DFT results

- olivine Fe2GeS4: r2SCAN rms atomic displacement of iron per Cartesian direction at 298 K 0.104 Å, rms atomic displacement of germanium per Cartesian direction at 298 K 0.086 Å, rms atomic displacement of sulfur per Cartesian direction at 298 K 0.092 Å
- tetragonal In3AgP2Te2 in P-4m2, tetragonal: r²SCAN+rVV10 rms atomic displacement of silver per Cartesian direction at 298 K 0.201 Å, rms atomic displacement of indium per Cartesian direction at 298 K 0.115 Å, rms atomic displacement of phosphorus per Cartesian direction at 298 K 0.104 Å, rms atomic displacement of tellurium per Cartesian direction at 298 K 0.139 Å